DFT results

Q: What does r2SCAN meta-GGA give for triclinic SrNpO2(SeO3)2 (P-1)?
A: The volume per atom is 16 Å³ per atom.

Task: estimate the r2SCAN meta-GGA result for monoclinic CrMnAl24 (C2/m).
Answer: n(Cr 3d) per atom summed over filled states 5.6, EF-referenced center of mass of the occupied Cr 3d partial DOS -1.61 eV, n(Mn 3d) per atom summed over filled states 6.1, EF-referenced center of mass of the occupied Mn 3d partial DOS -1.96 eV, n(Al 3p) per atom summed over filled states 2.1 and EF-referenced center of mass of the occupied Al 3p partial DOS -4.07 eV

Task: estimate the HSE06 hybrid DFT result for tetragonal CsAuI2Br (I4/mmm).
Answer: calculated direct gap Eg^dir 0.79 eV, bandgap calculated with spin–orbit coupling (SOC) 0.71 eV and calculated smallest direct gap including spin–orbit coupling (SOC) 0.74 eV

Task: estimate the HSE06 hybrid DFT result for hexagonal MgAuAs (P6_3/mmc).
Answer: bandgap calculated with spin–orbit coupling (SOC) 0.00 eV

Task: estimate the r2SCAN meta-GGA result for CaGa3CmO7 (P21).
Answer: average Bader volume per Ca atom 13.0 Å3, average Bader volume per Ga atom 8.8 Å3, average QTAIM atomic volume of Cm 17.5 Å3 and average Bader volume per O atom 15.1 Å3

Q: What does r2SCAN meta-GGA give for monoclinic LiPaTiO5 (C2/c)?
A: The dNN(Ti–O) is 1.81 Å, the dNN(Li–O) is 1.95 Å and the dNN(Pa–O) is 2.14 Å.

Q: What does r2SCAN+rVV10 give for cubic Pd3VTe4 (P-43m)?
A: The average Bader volume per Pd atom is 22.2 Å3, the average Bader volume per V atom is 11.8 Å3 and the average Bader volume per Te atom is 33.3 Å3.

Q: What does r2SCAN shifted to the HSE06 gap give for carlfriesite (CaTe3O8)?
A: The energy at which direct absorption first reaches 1 per micrometre is 3.85 eV, the calculated absorption edge offset above Eg is 0.15 eV, the energy at which direct absorption first reaches 10 per micrometre is 4.24 eV, the absorption coefficient at 589 nm from direct transitions is 0.00 per μm and the limiting efficiency of a 0.5-micrometre-thick solar cell based on the direct absorption spectrum is 0.2 %.

Task: estimate the r2SCAN+rVV10 result for monoclinic Rb5Cl2F3 (C2/m).
Answer: energy above the ground-state hull 25 meV atom⁻¹, E_coh per atom 3.58 eV per atom and density ρ 3.38 g/cm3

Task: estimate the r2SCAN+rVV10 result for cubic Fr2NaPmCl6 (Fm-3m).
Answer: ΔHf -2.5 eV per atom

Task: estimate the r2SCAN meta-GGA result for orthorhombic Ba2Au3Al5 (Ibam).
Answer: reflectance at a wavelength of 450 nm 48 %, reflectance at a wavelength of 550 nm 57 %, reflectance at a wavelength of 633 nm 61 % and reflectance at a wavelength of 650 nm 63 %

Q: What does r2SCAN+U+rVV10 give for monoclinic Co2(TeO3)Cl2 (P2_1/m)?
A: The energy above the ground-state hull is 0.0 meV atom⁻¹, the density ρ is 4.59 g/cm3 and the SOC-corrected formation energy is -1.174 eV per atom.